Computed values

When SrAlSi in P63/mmc is calculated with r2SCAN, the Re εr at 633 nm wavelength is 8.8 and the ε2 at 633 nm is 5.0. When LiNiAsO4 in Imma is calculated with r2SCAN+U, the spacing between the uppermost valence band and the next one of like spin is 0.09 eV.